crystal & case & theory & remark & result \\
\hline
gas-phase reaction Al(dmap)(CH3)2 → Al(CH3NCH2CH(CH3)O)(CH3)2 + CH3 & dmap: 1-dimethylamino-2-propoxide & r²SCAN+rVV10//PBE0-D3(BJ) & not checked against measurements & enthalpy of reaction at 298 K 283.8 kJ/mol \\
a-SiO2 slab with 4.1 surface OH per nm² & MoO2Cl2 adsorbed on a full inhibitor layer of butylphosphonic acid (bound by BuPO3H2 + OH* → PC4H10O3* + H2O; 3.4 per nm²), less one molecule per cell,, cell footprint 1.45 nm² & transition-state theory on HSE06-D3(BJ)//r²SCAN+rVV10 & not checked against measurements; one patch of a glass that a learned potential made; the slab has a lower form; with estimated vibrations & molecular desorption activation energy from the local Arrhenius slope at 400 °C 1.28 eV; lg(k_des/s⁻¹), molecular desorption, T = 250 °C 4.9; lg(k_des/s⁻¹), molecular desorption, T = 400 °C 7.7; lg(k_des/s⁻¹), molecular desorption, T = 550 °C 9.4 \\
gaseous Cr(acnac)3 & acnac: 4-methylamino-3-penten-2-onato & ωB97M-V//PBE0-D3(BJ) & - & spin multiplicity of the ground state 4 \\
AlN:Ca,Si (8.33 and 8.33 cat%, respectively), layered hexagonal structure with the layers fixed flat & εxx = εyy = 0% referred to the wurtzite phase's (0001) plane, one SQS realization, Al40Ca4Si4N48 & DFT-PBEsol & not checked against measurements & total energy difference with respect to the wurtzite-phase film 419.6 meV per formula unit \\
gaseous TiCl(OH)2⁻ & triplet, anion of: chlorodihydroxotitanium & PBE0-D3(BJ)//ωB97X-D3(BJ) & the singlet is spin-contaminated, so the true gap may differ much; a ground state's spin is unsure & Eel(S = 0) − Eel(S = 1) 0.15 eV \\
amorphous Si3N4 with 4.3×10¹⁴ cm⁻² NH2 and 4.3×10¹⁴ cm⁻² NH & reaction N-H* + MoO2Cl2 → N-MoO2Cl* + HCl at a full inhibitor layer of trichloro(propyl)silane (bound by Si(nPr)Cl3 + H* → SiC3H7Cl2* + HCl; 2.6 per nm²), less one molecule per cell,, in-plane cell area 1.16 nm², pressure of the gas 10 Pa & transition-state theory on HSE06-D3(BJ)//r²SCAN+rVV10 & not checked against measurements; from a constrained structure, not a true saddle; its edge-sharing tetrahedra may be unusually reactive; one patch of a glass that a learned potential made; the slab has a lower form; with estimated vibrations & lg(r_net / s⁻¹) per site, competing pathways excluded, T = 250 °C -2.3; lg(r_net / s⁻¹) per site, competing pathways excluded, T = 400 °C -1.9; lg(r_net / s⁻¹) per site, competing pathways excluded, T = 550 °C -1.5 \\
additional potassium atom in the amorphous InGaZnO4 matrix & Fermi energy at midgap & DD-PBE0 on r²SCAN geometries & not checked against measurements; a learned potential made the glass & ground-state charge state 1 e \\
amorphous ZrF4 (a-ZrF4) & reaction ZrCl2* + F* + SiCl4(g) → ZrCl3* + SiFCl3(g) at a top Zr atom (originally bonded to 6 F), simulation cell with a 1.39 nm² cross-section parallel to the surface & r²SCAN+rVV10 & not checked against measurements; a state may be metastable; one site of one small amorphous model & ligand uptake energy (negative = exothermic) 0.19 eV \\